Simulation summary

- surface reaction SiH₂I₂_ads → SiHI₂_ads + H_ads on Ti₅Si₃(0001), Si/Ti termination: harmonic transition-state theory on rev-vdW-DF2 (remark: this method missed its lab check on barriers; the program warned about an electronic state; the barrier may be too low, as DFT didn't follow the whole path; it probably has a faster way to split) lg(k_rev/s⁻¹) at 300 °C, site-normalised, unit coverages -1.6, log10 of the reaction probability per gas-surface collision at 300 °C 0.0
- C11b MoSi₂ with Mn substituted on Si sites at the (114)[11̄0] symmetric tilt grain boundary, Si substitutional site, 2.6 Å off the boundary plane, 1 solute/0.81 nm²: r2SCAN meta-GGA (remark: not checked against measurements) segregation energy from substitutional solution in the MoSi₂ bulk (negative when the solute is bound) -0.41 eV
- antiferrodistortive SrTiO₃, Ti-site Os (OsTi), charge +3, spin 1/2, about C1 symmetry, nucleus: O with 1 Os at 1.82 Å, 1 Ti at 2.21 Å and 2 Sr at 2.75 to 2.80 Å, 1.82 Å from the atom with the most spin: DD-PBE0 on HSE06 geometries (remark: some of the distortion may be the host's own) ¹⁷O isotropic hyperfine coupling constant 1.42 MHz, anisotropic ¹⁷O hyperfine coupling constant b (A∥ = a + 2b) -1.95 MHz, ¹⁷O nuclear quadrupole coupling e²Qq/h -1.32 MHz, spin-up minus spin-down electron count in the atom's Voronoi cell -0.021 electrons
- Cu diffusion along the symmetric tilt grain boundary of hcp Ru with boundary plane (202̄1) and tilt axis [12̄10]: r2SCAN meta-GGA (remark: this method missed its lab check) excess energy of Cu on a substitutional site over the most favorable Cu configuration there 0.00 eV, relative energy of the substitutional Cu–vacancy pair on Ru sites, referenced to the most stable Cu state there 1.84 eV
- bare Cu(100), N atom (bonded to N, and to 2 Cu of the surface) of intact adsorbed N2O, coverage 0.99 per nm²: PBEsol ΔSCF on r2SCAN+rVV10 geometries (remark: not checked against measurements; at best metastable, as a reacted form is lower) N 1s XPS BE shift (ref. N bonded to N in N₂O gas, adsorbate-free surface WF added) -6.26 eV
- SiH₃Cl adsorbed on Si-terminated MnP-type RhSi(011) (axes b < a < c) precovered with 20.2 Rh per nm², slab cell with a surface area of 1.58 nm²: RPBE//rev-vdW-DF2 (remark: the same calculation in rev-vdW-DF2 missed its lab check on clean surfaces; an adsorbed state may be short-lived; it may split as it lands) adsorption energy ΔE_ads (exothermic negative) -0.02 eV
- Zn4SeS3 (space group P-43m), Y on Zn's site, an ordered alloy: DD-RSH-CAM nearest-neighbor Y-S distance (charge state +1) 2.56 Å, displacement of Y from the lattice site in charge state +1 0.09 Å, nearest-neighbor Y-S distance (charge state 0) 2.57 Å, displacement of Y from the lattice site in charge state 0 0.36 Å, nearest-neighbor Y-S distance (charge state -1) 2.58 Å, displacement of Y from the lattice site in charge state -1 0.25 Å
- HfO2 (space group Pca21), Sc on Hf's site next to Ta on Hf's site, charge +1, spin 1/2, about C1 symmetry, nucleus: Sc with 7 O at 2.10 to 2.30 Å, part of the defect, 2.15 Å from the atom with the most spin: HSE06 hybrid DFT (remark: not checked against measurements; the electron may be partly the host's own) e²qQ/h of ⁴⁵Sc -17.9 MHz, asymmetry parameter η 0.53
- elementary step SiH₂I₂* → SiH₂I* + I* over Co/Si-terminated CoSi(100) with 20.5 Co adatoms per nm², slab cell with a surface area of 1.17 nm²: optB88-vdW//rev-vdW-DF2 (remark: the same calculation in rev-vdW-DF2 missed its lab check on clean surfaces' barriers; an adsorbed state may be short-lived; further bonds break past the saddle) reverse barrier height, Eb,rev, from products at infinite separation on the surface 2.46 eV
- Hdmap adsorbed on Al/Cu-terminated θ-CuAl2(101), Hdmap: 1-dimethylamino-2-propanol: r2SCAN+rVV10//rev-vdW-DF2 (remark: the same calculation in rev-vdW-DF2 missed its lab check on binding energies) Gibbs free energy change on adsorption (harmonic) at 200 °C and 10 Pa -0.21 eV, Gibbs free energy change on adsorption (harmonic) at 300 °C and 10 Pa 0.08 eV, Gibbs free energy change on adsorption (harmonic) at 400 °C and 10 Pa 0.36 eV
- amorphous In-Zn mixed oxide with a molar In-to-Zn ratio of 1:1, O atom (bonded to 1 In and 3 Zn; 3.43 Å from the defect) at interstitial H (charge +1; as a hydroxyl; nearest metals Zn at 2.5 Å, Zn at 2.5 Å, In at 2.6 Å, Zn at 2.9 Å and Zn at 2.9 Å): LAK on r2SCAN geometries (remark: such values missed their lab check; a learned potential made the glass) NQCC C_Q for ¹⁷O 3.07 MHz
- the reaction Ni(CH3CH(CH2)CH3)Cl* → NiCl* + CH3CH(CH2)CH3* on Al-terminated Ni2Al3(10-11): harmonic transition-state theory on r2SCAN+rVV10//rev-vdW-DF2 (remark: the same calculation in rev-vdW-DF2 missed its lab check on barriers) decadic logarithm of the forward rate coefficient in s⁻¹ at 200 °C 10.3, decadic logarithm of the forward rate coefficient in s⁻¹ at 300 °C 10.7, decadic logarithm of the forward rate coefficient in s⁻¹ at 400 °C 11.0, lg(k_rev/s⁻¹) at 300 °C, site-normalised, unit coverages 8.6
- RuTi (space group Pm3̄m, #221), Cl interstitial migration, HCl and H₂ partial pressures of 1 bar each, dilute-solution approximation, compound formation neglected: RPBE + harmonic transition-state theory on rescaled r2SCAN geometries and vibrations (remark: not checked against measurements) log10 P (permeability in atoms/m/s, T = 100 °C) -80.0, log10 P (permeability in atoms/m/s, T = 400 °C) -36.7, log10 P (permeability in atoms/m/s, T = 800 °C) -16.5
- hexagonal 2H-WSe₂ (P63/mmc) with W sites 4.17% occupied by Tc (6.7×10²⁰ dopants/cm³), layered bulk, q = 0 dopants in a periodic supercell, cell fixed at the host r2SCAN+rVV10 lattice, dopant site mm2, spin-orbit coupling not included: r2SCAN on r2SCAN+rVV10 geometries (remark: not checked against measurements; another form is close in energy, and other methods may prefer it) Tc character of the CBM 7.2 %, exchange splitting of the conduction band minimum (minority minus majority spin) -0.069 eV
- amorphous In-Ga mixed oxide with a molar In-to-Ga ratio of 1:2, O atom (bonded to 1 In and 2 Ga; 3.05 Å from the defect) at an O vacancy holding one H (charge +1; as H on metal; the missing O was bonded to 2 In and 1 Ga; nearest metals Ga at 1.9 Å, In at 2.7 Å, Ga at 3.0 Å, Ga at 3.2 Å and In at 3.2 Å): LAK on r2SCAN geometries (remark: such values missed their lab check; a learned potential made the glass) NQCC C_Q for ¹⁷O 3.73 MHz
- a-SiO₂ with 4.1 surface OH sites per nm², band of the antisymmetric Si-O stretch of O bonded to two Si (one mode per cell) at the reacting site after the step O-H* + SiH3(NiPr2) → O-SiH3* + HNiPr2, 1.5 nm² per periodic cell: DFT (PBEsol) (remark: such values missed their lab check in r2SCAN+rVV10; one small patch, and a learned potential made the glass; the product may have lower forms) harmonic frequency 1101 cm-1
- the gas-phase ligand exchange Ru(C2H5)Cp(CO)2 + GeH4 → RuHCp(CO)2 + GeH3CH2CH3: ωB97M-V//ωB97X-D3(BJ) Eckart tunneling correction factor for the highest transition state at 100 °C 1, Eckart tunneling correction factor for the highest transition state at 200 °C 1, Eckart tunneling correction factor for the highest transition state at 300 °C 1, Eckart tunneling correction factor for the highest transition state at 400 °C 1
- first intermediate in the aqueous cleavage of the Si-O bond of Si(OH)3-OSi(CH3)3 (a cluster model of a silylated oxide or low-k film) by HF, 3 further explicit waters, etchant at 1 mol/L, associative path; at this point: adduct: B3LYP-D4/C-PCM distance between the central Si and the leaving O 1.748 Å, Si–F distance to the incoming group 1.769 Å, bond angle between the newly attached and departing groups 178 deg
- the reaction Mo(PhEt)2* → Mo(cyclo[C(CHCH3)CHCHCHCHCH])(PhEt)* + H* on Mo(321) precovered with 7.8 H per nm², 1.67 nm² cell, PhEt: ethylbenzene: r2SCAN+rVV10//rev-vdW-DF2 (remark: the same calculation in rev-vdW-DF2 missed its lab check on clean surfaces' barriers; it binds differently on the clean surface) transition-state energy relative to that on the clean surface, both referenced to the gas phase 1.00 eV
- ferroelectric LiNbO₃ (space group R3c, #161), Nb-site vanadium: DD-RSH-CAM (remark: a further charge may be stable; this method missed its lab check) lowest stable net charge -3 e
- transition state of the gas-phase ligand metathesis of IrCl(CO)₃ with SiH(CH₃)₃ yielding IrH(CO)₃ and SiCl(CH₃)₃, spin multiplicity 1, reaction step 1/2: ωB97X-D3(BJ) Ir–Cl distance (bond broken in the reaction) 2.43 Å, Ir–Cl Mayer BO (bond cleaved in the reaction) 0.61, Si–H distance (bond broken in the reaction) 1.67 Å, Si–H Mayer BO (bond cleaved in the reaction) 0.62, Ir-H internuclear distance for the bond formed in going from reactants to products 1.70 Å, Mayer bond order for the iridium–hydrogen bond established in the course of the reaction 0.35
- non-crystalline In–Ga–Zn oxide with [In]:[Ga]:[Zn] = 2:3:1, Ga atom (bonded to 4 O; 1.93 Å from the defect) at an O vacancy (charge +2; the missing O was bonded to 1 In and 2 Ga; nearest metals Ga at 1.9 Å, In at 2.0 Å, Ga at 2.2 Å, In at 2.9 Å and Ga at 3.6 Å): r2SCAN meta-GGA (remark: not checked against measurements; a learned potential made the glass; includes a lasting rearrangement of the glass; without the cell's charged background, about 0.2 eV higher per unit of positive charge; with the core hole its sign may differ) initial-state contribution to the Ga 1s binding energy shift from the average over Ga atoms in the defect-free film 0.13 eV, initial-state Ga 1s core-level binding energy shift relative to the same atom in the defect-free structure 0.27 eV
- HfZrO₄ (space group Pc, #7), Y–vacancy complex (YHf–VO), polar orthorhombic phase, Hf and Zr in alternate (001) planes, charge -1, on the O site with 2 Hf at 2.12 to 2.24 Å and 2 Zr at 2.15 to 2.26 Å, atom: O with 1 Zr at 2.05 Å, 1 Hf at 2.07 Å and 1 Y at 2.17 Å, 2.2 Å from the defect: r2SCAN meta-GGA (remark: the vacancy's electrons may be shared out unevenly) O Bader charge q (ground state) -1.33 e, defect-induced change in the Bader charge on oxygen -0.01 e
- bare (100) face of MgO, C atom (in C4F5; bonded to 2 C and F; C-C 1.33 to 1.40 Å, C-F 1.44 Å) of reacted hexafluorobutadiene (split into C4F5 (on Mg and O) and F (on Mg)), coverage 0.71 × 10¹⁴ cm⁻²: PBEsol ΔSCF on r2SCAN+rVV10 geometries (remark: not checked against measurements; other products may be lower) ΔBE(C 1s) vs. gas-phase C₄F₆ C bonded to 2 C and F -2.40 eV
- cubic In₂O₃, Sn–vacancy complex (SnIn–VIn), 6-fold O-coordinated In site (mean distance 2.18 Å) and 6-fold O-coordinated In site (mean distance 2.19 Å), total magnetic moment 1 μB for q = +1 and 0 μB for q = 0: DD-r2SCAN (remark: one charge is never the lowest (negative U); the host also self-traps holes; such barriers missed their lab check, and real ones can be far lower) Eb (Marcus), hole capture, q = 0 0.11 eV
- gaseous Fe(CO)4(PMe3)⁺, doublet, cation of: tetracarbonyl(trimethylphosphine)iron: ωB97X-D3(BJ) Hirshfeld spin pop. per CO ligand (max) 0.05, Hirshfeld α − β electron population of the P(CH₃)₃ ligand 0.01
- H_i in a-In-Ga-Sn-O (In:Ga:Sn = 4:1:1), mean over 7 sites with 3 In around the hydroxyl's O: HSE06 hybrid DFT (remark: a learned potential made the glass; not checked against measurements) minimum single-hop proton migration barrier to another O, q = +1 0.83 eV
- Ta(NtBu)(NEt2)3 adsorbed on fluorinated β-Ga2O3(010), with 2.9 terminal F and 8.7 bridging F per nm², coverage 0.49 per nm², intact: r2SCAN+rVV10 (remark: not checked against measurements; the surface is metastable, as it has a lower form) adsorbate binding energy Eb (more negative = stronger binding) -3.23 eV
- EtSH adsorbed on GaN(10-10), with one NH2 on each top Ga and one H on each top N, molecular adsorbate, areal density 1.01 nm⁻²: r2SCAN+rVV10 in VASP (remark: not checked against measurements) adsorbate binding energy Eb (more negative = stronger binding) -0.53 eV
- hydroxylated α-Al2O3(0001), with 15.3 bridging OH per nm², C atom (bonded to 2 H, O and C; C-O 1.41 Å, C-C 1.52 Å; one of 3 alike) of intact adsorbed Ti(OEt)4, coverage 0.73 per nm²: HSE06 ΔSCF on r2SCAN+rVV10 geometries (remark: its lab check passed, but had no case like this) C 1s BE (vs. E_vac of the adsorbate-free surface, one-point calibration to experiment) 291.11 eV
- NH₂/NH₃-terminated AlN(0001) (3:1, one ligand on every top Al) after HF adsorption at 4.0 nm⁻², reaction HF(g) → HF(surface, split or whole), 1.00 nm² slab cell: r2SCAN+rVV10 (remark: not checked against measurements; the polar slab has an unscreened field) mean reaction energy between 2.0 nm⁻² and this coverage -1.73 eV
- interstitially incorporated Co in amorphous Zr₂Al₂O₇, EF at midgap: HSE06 on r2SCAN geometries (remark: not checked against measurements; a learned potential made the glass) charge state with the lowest formation energy 2 e